## W3MoS2Se6 in P3m1
rev-vdW-DF2 results
lattice constant a: 3.268 Å
cell parameter along the c axis: 25.80 Å
density ρ: 8.247 g/cm3
mean nearest-neighbour (NN) spacing: 2.503 Å

## Sr3As4 in Fdd2
MACE-MPA-0 (machine-learned potential) results
formation energy per atom: -0.93 eV per atom